Computed values

Calculations on Zr5TiN2 [No. 5] with DFT (r2SCAN) yield a density of 6.29 g/cm³, an energy above competing phases of 36 meV/atom, a cohesive energy of 6.36 eV/atom and a states at Fermi level of 0.41 per eV per atom.

Calculations on germanium nitride [No. 70] with DFT (r2SCAN) yield a density of 4.54 g/cm³, an energy above competing phases of 185 meV/atom and a cohesive energy of 4.38 eV/atom. Measurements on Ge3N4 (hexagonal) find a density of 5.25 g/cm³ (powder, 298 K).

With r2SCAN+rVV10, we obtain for gallium(III) telluride [No. 12] (NSP calculation) a density of 5.41 g/cm³, a cohesive energy of 3.05 eV/atom and a states at Fermi level of 0.138 per eV per atom. Experiment gives Ga2Te3 (F-43m) a cohesive energy of 3.04 eV per atom (heats of formation). Experiment gives Ga2Te3 (zinc blende, F-43m) a density of 5.57 g/cm³.

With r2SCAN+U, we obtain for NiIn3O6 [No. 162] a density of 6.31 g/cm³ and an energy above competing phases of 156 meV/atom.

Calculations on SrZnAl2S5 [No. 14] with DFT (r2SCAN) yield a density of 2.81 g/cm³, an energy above competing phases of 130 meV/atom and a cohesive energy of 4.21 eV/atom.

Calculations on Ta4V13Cr3B16 [No. 47] with DFT (r2SCAN) yield a density of 8.00 g/cm³, an energy above competing phases of 73 meV/atom, a cohesive energy of 6.37 eV/atom and a states at Fermi level of 0.28 per eV per atom.

Calculations on Fe6GaH [No. 148] with DFT (PBEsol) yield a density of 8.35 g/cm³, an energy above competing phases of 96 meV/atom and a states at Fermi level of 0.86 per eV per atom.

Calculations on BaFeTe3 [No. 1] with DFT (r2SCAN) yield a density of 5.28 g/cm³, an energy above competing phases of 77 meV/atom, a cohesive energy of 3.54 eV/atom and a states at Fermi level of 0.20 per eV per atom.

Calculations on ZrO(NO2)2 [No. 11] with r2SCAN+rVV10 yield a density of 2.93 g/cm³, an energy above competing phases of 288 meV/atom and a cohesive energy of 5.00 eV/atom.

With DFT (r2SCAN), we obtain for CoPd2Te2 [P321] (no spin) a density of 8.71 g/cm³, a cohesive energy of 3.66 eV/atom and a states at Fermi level of 0.408 per eV per atom.

With DFT (r2SCAN), we obtain for Ti2VCN2 [R3m] a density of 5.50 g/cm³, an energy above competing phases of 108 meV/atom, a cohesive energy of 6.59 eV/atom and a states at Fermi level of 0.48 per eV per atom.

With r2SCAN+U, we obtain for ZnV2O6 [P-3] a density of 4.74 g/cm³. As measured, ZnV2O6 (C2) has a density of 4350 kg/m³.

With DFT (r2SCAN), we obtain for Mg8Fe2O11 [No. 21] a density of 3.93 g/cm³, an energy above competing phases of 40 meV/atom and a cohesive energy of 5.22 eV/atom.

With DFT (r2SCAN), we obtain for Al2SiO5 [No. 55] a density of 3.34 g/cm³, an energy above competing phases of 196 meV/atom and a cohesive energy of 6.27 eV/atom. Measurements on Al2SiO5 (β) find a density of 3.25 g/cm³.

With r2SCAN+U, we obtain for CuCoO2 [No. 131] a density of 5.67 g/cm³ and an energy above competing phases of 63 meV/atom.

Calculations on MgC [No. 11] with r2SCAN+rVV10 yield a density of 1.98 g/cm³, an energy above competing phases of 49 meV/atom, a cohesive energy of 4.71 eV/atom and a states at Fermi level of 0.21 per eV per atom.

With DFT (r2SCAN), we obtain for MnRhPt [No. 25] a density of 13.61 g/cm³, a cohesive energy of 5.22 eV/atom and a states at Fermi level of 0.71 per eV per atom.

Calculations on Pb3TiO4 [I4/mcm] with r2SCAN+U+rVV10 yield a density of 9.31 g/cm³, an energy above competing phases of 117 meV/atom and a states at Fermi level of 0.10 per eV per atom.

Calculations on PdIn2SiSe6 [No. 164] with r2SCAN+rVV10 yield a density of 5.67 g/cm³, an energy above competing phases of 162 meV/atom, a cohesive energy of 3.48 eV/atom and a states at Fermi level of 0.31 per eV per atom.

Calculations on Ga5C4 [No. 2] with DFT (r2SCAN) yield a density of 4.91 g/cm³, an energy above competing phases of 36 meV/atom, a cohesive energy of 4.93 eV/atom and a states at Fermi level of 0.14 per eV per atom.

Calculations on Sn5Te4 [P4/nmm] with r2SCAN+rVV10 yield a density of 6.53 g/cm³, an energy above competing phases of 23 meV/atom, a cohesive energy of 3.27 eV/atom and a states at Fermi level of 0.22 per eV per atom.

Calculations on Fe3Co2Rh3 [No. 166] with DFT (r2SCAN) yield a density of 9.60 g/cm³, an energy above competing phases of 29 meV/atom, a cohesive energy of 5.12 eV/atom and a states at Fermi level of 0.55 per eV per atom.

Calculations on SrBiCoSbO6 [No. 7] with r2SCAN+U yield a density of 7.39 g/cm³.

Calculations on YMn3O5 [No. 166] with DFT (r2SCAN) yield a density of 4.81 g/cm³, an energy above competing phases of 27 meV/atom and a cohesive energy of 5.62 eV/atom.

Calculations on NiGaSbS4 [No. 10] with r2SCAN+rVV10 yield a density of 4.14 g/cm³, an energy above competing phases of 18 meV/atom and a cohesive energy of 3.84 eV/atom.

Calculations on MgCu2As2 [P-3m1] with r2SCAN+rVV10 yield a density of 5.83 g/cm³, an energy above competing phases of 83 meV/atom, a cohesive energy of 3.43 eV/atom and a states at Fermi level of 0.41 per eV per atom.

Calculations on NbV2In [No. 225] with DFT (PBEsol) yield a density of 7.98 g/cm³ and an energy above competing phases of 111 meV/atom.

With r2SCAN+U, we obtain for Y2CuFeO5 [No. 31] a density of 5.05 g/cm³ and an energy above competing phases of 29 meV/atom.

With DFT (r2SCAN), we obtain for Rb2GeIr3O12 [No. 166] a density of 6.71 g/cm³, an energy above competing phases of 51 meV/atom, a cohesive energy of 4.49 eV/atom and a states at Fermi level of 0.28 per eV per atom.

With r2SCAN+U, we obtain for gallium ferrite [No. 8] a density of 5.32 g/cm³. Experimentally, FeGaO3 (orthorhombic, Pna21) has a density of 5.53 g/cm³ (single crystal, X-ray density, Ga(2-x)Fe(x)O3 with x near 1, X-ray diffraction).

Calculations on WNi3P5 [No. 123] with r2SCAN+rVV10 yield a density of 6.92 g/cm³, an energy above competing phases of 346 meV/atom, a cohesive energy of 4.69 eV/atom and a states at Fermi level of 0.48 per eV per atom.

With r2SCAN+rVV10, we obtain for ZrAu2AsP [No. 11] a density of 11.08 g/cm³, an energy above competing phases of 47 meV/atom, a cohesive energy of 4.63 eV/atom and a states at Fermi level of 0.25 per eV per atom.